First-principles data

ScHf$_{2}$Pt$_{3}$ [P4/mmm]
functional: GGA-PBEsol
softest optical mode frequency at q = 0 (negative if unstable): 42.51 cm⁻¹

LiAg$_{3}$I$_{4}$ [I$\bar{4}$2m]
functional: GFN1-xTB (tight binding)
directionally averaged hole effective mass (harmonic mean): 0.705 m_0
arithmetic mean of the Voigt and Reuss shear moduli: 9.39 GPa
Young's modulus (Voigt–Reuss–Hill average): 26.04 GPa
C11: 45.80 GPa
C12: 34.50 GPa

SrMgPd6 [P4/mmm]
functional: DFT-LDA
near-Fermi-level density of states (DOS, window half-width ≈ 0.2 eV): 0.914 states/eV per atom

Ba2GaAl [R3m], +3% biaxial strain in the (0001) plane
functional: PET-OMat-S (machine-learned potential)
remark: without LO-TO splitting
highest phonon wavenumber at q = 0 (without LO–TO splitting): 234 cm⁻¹

V$_{2}$GaC [R3m], with the lattice vectors of Ta$_{2}$GaC
functional: r²SCAN
ρ$_{ph}$(300 K) in the ab plane: 39.10 micro-ohm cm
c-axis resistivity due to electron-phonon scattering at 300 K: 113.9 micro-ohm cm
dimensionless electron–phonon coupling λ$_{el}$-ph: 0.460
electron mean free path at 300 K: 3.123 nm

ZrMo$_{3}$B$_{4}$ [Pmm2]
functional: PET-OMat-S (machine-learned potential)
formation energy from the elements: -0.58 eV/atom

Ga$_{4}$In$_{2}$N$_{2}$SbAs$_{3}$ [P1]
functional: HSE
cell volume per atom: 20.8 Å3/atom

Ba$_{4}$SrAu$_{2}$S$_{7}$O [Cm]
functional: GGA-PBEsol
remark: doubtful: the gap is so narrow that the bands may be inverted
electron effective mass: 0.37 m_0

Cu$_{2}$HgIn$_{2}$SeS$_{4}$ [Cm]
functional: r²SCAN
formation energy from the elements: -0.55 eV/atom

La$_{3}$Tl$_{3}$S$_{3}$TeSe$_{2}$ [Cm]
functional: HSE
ρ$_{calc}$: 6.091 g/cm3
mean distance to the closest neighbouring atom: 3.028 angstrom
lattice parameter a: 7.590 angstrom
unit-cell edge length b: 13.15 angstrom
c-axis lattice parameter: 8.120 angstrom
conventional unit-cell parameter β: 108.3 °

Cr3Si-type Ti$_{3}$Pt, [001]–[110] shear strain: +1.5%
functional: HSE
softest optical mode frequency at q = 0 (negative if unstable): 117.2 cm⁻¹

RuAg$_{4}$ [R$\bar{3}$m]
functional: GGA-PBEsol
calculated band-gap energy: 0.00 eV

TaTi$_{2}$N$_{3}$ [P31m]
functional: vdW-DF2
formation energy from the elements: -1.19 eV/atom

HfTiCu [I4mm]
functional: HSE
remark: without LO-TO splitting
highest phonon wavenumber at q = 0 (without LO–TO splitting): 252 cm⁻¹

SrNiCuSi [R3m]
functional: GGA-PBEsol
cell volume per atom: 18.5 Å3/atom

NaAlSe$_{2}$ [R3m]
functional: PET-OMat-S (machine-learned potential)
remark: without LO-TO splitting
highest phonon wavenumber at q = 0 (without LO–TO splitting): 368 cm⁻¹

SnCSi$_{6}$ [Pmm2]
functional: r²SCAN
average bond length from C to its 4 closest atoms: 2.025 angstrom

Ti$_{2}$Si [I4/mcm]
functional: rSCAN
near-Fermi-level density of states (DOS, window half-width ≈ 0.2 eV): 0.439 states/eV per atom

RbLiZnO2 [P3m1]
functional: r²SCAN
ρ$_{calc}$: 4.680 g/cm3
mean distance to the closest neighbouring atom: 2.148 angstrom
lattice parameter a: 3.392 angstrom
c-axis lattice parameter: 6.756 angstrom
Rb-site bond length averaged over the 18 nearest neighbours: 3.171 angstrom

Zr$_{2}$Tl [I4/mmm]
functional: r²SCAN
remark: without LO-TO splitting
highest phonon wavenumber at q = 0 (without LO–TO splitting): 196 cm⁻¹

LiMn$_{2}$GaO$_{4}$ [I$\bar{4}$2m]
functional: HISS
remark: not the ground state
cell volume per atom: 12.2 Å3/atom

TiNb$_{3}$CN$_{3}$ [Pm$\bar{3}$m]
functional: rMS-RPBEl
remark: doubtful
near-Fermi-level density of states (DOS, window half-width ≈ 0.2 eV): 0.479 states/eV per atom

MgLu$_{2}$IrO$_{6}$ [R$\bar{3}$]
functional: r²SCAN
formation energy from the elements: -2.67 eV/atom

Zr$_{3}$TaN$_{4}$ [Pmm2]
functional: DFT-LDA
near-Fermi-level density of states (DOS, window half-width ≈ 0.2 eV): 0.358 states/eV per atom

Y$_{2}$N [R$\bar{3}$m]
functional: r²SCAN+D3(BJ)
cell volume per atom: 20.8 Å3/atom

V$_{5}$Ni [P2/m], ε$_{biax}$ = +0.5% in the (001) plane
functional: r²SCAN
calculated band-gap energy: 0.00 eV

RbBaCO$_{3}$F [P$\bar{6}$m2]
functional: r²SCAN+D3(BJ)
formation energy from the elements: -2.60 eV/atom

Lu$_{3}$AlC$_{2}$F$_{4}$ [Cm]
functional: PET-MAD-S 1.6 (machine-learned potential)
cell volume per atom: 13.3 Å3/atom

Rb$_{3}$ClBr$_{2}$ [Immm]
functional: MS1
cell volume per atom: 41.1 Å3/atom

KAu [Fm-3m]
functional: vdW-DF-cx
cell volume per atom: 36.5 Å3/atom

Al$_{3}$As$_{2}$Sb [I$\bar{4}$m2], ε$_{biax}$ = +1.5% in the (110) plane
functional: HSE
calculated band-gap energy: 1.65 eV

B$_{4}$PAs$_{2}$Sb [R3m]
functional: HISS+SOC
calculated band-gap energy: 1.28 eV